Simulation summary

Within r²SCAN+rVV10 shifted to the HSE06 gap, TlAg2SrCl8 (P2/m) is found to have a direct absorption coefficient at 589 nm of 12 per μm. C40H34N4 (P-1) was studied in r²SCAN+rVV10 shifted to the HSE06 gap, where its direct absorption coefficient at 589 nm equals 8.4 per μm. Zr2MoO6 (P-1) was studied in r²SCAN+U shifted to the HSE06 gap, where its direct absorption coefficient at 589 nm equals 7.6 per μm. Sr2Sb2O2Te3 (C2/m) was studied in r²SCAN+rVV10 shifted to the HSE06 gap, where its direct absorption coefficient at 589 nm equals 48 per μm.